First-principles data

With r²SCAN, we obtain for an O vacancy with added H and F near the interface of amorphous HfO2 on amorphous InGaZnO4 (5.7 Å deep in a-HfO2, measured from interface 1) (remark: one site in one model; a lower structure may be missing; not checked against measurements) a fixed-charge (q = +2) binding energy relative to free H and F atoms, positive if bound of 7.98 eV, an Eb (>0 bound, free-atom H and F reference) with EF at the valence band edge of a-InGaZnO4 of 7.98 eV, an Eb relative to isolated H and F atoms, one each (Eb > 0 if bound), EF at midgap of a-InGaZnO4 of 7.98 eV and an Eb relative to isolated H and F atoms, one each (Eb > 0 if bound), EF at the conduction band minimum of a-InGaZnO4 of 7.98 eV.